DFT results

orthorhombic palladium copper silicide PdCu2Si [Amm2] was studied in WC (remark: doubtful: it includes the strain energy of another functional's geometry), where its heat of formation equals -0.23 eV/atom.
Within r2SCAN, triclinic Li2InGaSe2Te2 [P1] (remark: doubtful) is found to have a hole conductivity effective mass (directional harmonic mean) of 0.778 m₀.